## scandium disilicate (110) (C2/m) contacted by iridium(110) (Fm-3m)
r²SCAN+rVV10 with HSE06 band edges results
remark: this method failed a lab check: a barrier's change between two metals on one substrate
ΦBn: 2.35 eV
ΦBp: 4.03 eV

## OsAl2(001) (I4/mmm) contacted by tantalum(110) (Im-3m)
r²SCAN+rVV10 with HSE06 band edges results
remark: this method failed a lab check: a barrier's change between two metals on one substrate
ΦBn: 0.314 eV
ΦBp: 0.720 eV

## Y5Ge3 contact to germanium(001)
r²SCAN with HSE06 band edges results
ΦBn: 0.324 eV
ΦBp: 0.328 eV

## Bi2Se3O10(100) (C2/c) contacted by Ni3Sn4(100) (C2/m), lattice match 2
r²SCAN+rVV10 with HSE06 band edges results
remark: this method failed a lab check: a barrier's change between two metals on one substrate
ΦBn: 1.33 eV
ΦBp: 3.36 eV